First-principles data

| crystal | symmetry | system | theory | result |
|---|---|---|---|---|
| Cd₂MgS₃ | P3m1 | +3.6% biaxial strain in the (0001) plane | DFT-PBEsol | volume 25.0 Å³/atom |
| Hg6SSe5 | P3m1 | - | PET-OMat-S (machine-learned potential) | shear modulus (Hill average) 14.86 GPa; Young's modulus (Hill average) 39.82 GPa; elastic constant C11 62.28 GPa; elastic constant C12 34.24 GPa; elastic constant C13 27.55 GPa; elastic constant C33 70.33 GPa |
| beta-AlGaO₃ | C2/m | +3% uniaxial strain along [010] | DFT-PBE | hole mass (harmonic mean over directions) 5.491 m_e; energy relative to the unstrained cell 7.529 meV/atom; uniaxial stress, positive in tension 7.727 GPa |
| O₆PbSc₂Zr | Pmn2₁ | +1.5% uniaxial strain along [100] | MACE-MPA-0 (machine-learned potential) | energy relative to the unstrained cell 1.359 meV/atom; uniaxial stress, positive in tension 2.221 GPa |